First-principles data

Sr3Pu2HfAs6 (C2/m, no. 12) by r2SCAN+rVV10 => sizes of spin moments (with spin-orbit coupling, Pu) 4.15 μB
Ni2CoSi (P4/mmm, no. 123) by DFT-r2SCAN => electrons per atom (filled shells, Ni 3d) 8.8, band centre from the Fermi level (filled shells, Ni 3d) -2.29 eV, electrons per atom (filled shells, Co 3d) 7.9, band centre from the Fermi level (filled shells, Co 3d) -2.07 eV, electrons per atom (filled shells, Si 3p) 3.0, band centre from the Fermi level (filled shells, Si 3p) -5.00 eV
RbInGa2I8 (P-3, no. 147) by r2SCAN+rVV10 => quadrupole coupling size (In) 37.4 MHz, highest NQR line (In) 6.23 MHz, field gradient Vzz (Ga) -0.70 ×10²¹ V/m², field gradient's asymmetry (Ga) 0.00, quadrupole coupling size (Ga) 2.88 MHz, highest NQR line (Ga) 1.44 MHz
Sr2CrUO6 (P21/c) by r2SCAN+U => energy above hull 0.0 meV/atom, density 6.89 g/cm³
Y2Bi2O7 (P21) by DFT-r2SCAN => computed least direct gap with spin-orbit coupling 1.66 eV
Li3FeV(PO4)2(OH)2 (P1, no. 1) by r2SCAN+U => computed least direct gap 1.28 eV
Y12In3Al (P4/mmm, no. 123) by DFT-r2SCAN => magnetic moment 0.4 μB/atom
MgNi2Al (P4/mmm, no. 123) by DFT-r2SCAN => nearest neighbours (Ni–Al) 2.45 Å, nearest neighbours (Mg–Ni) 2.66 Å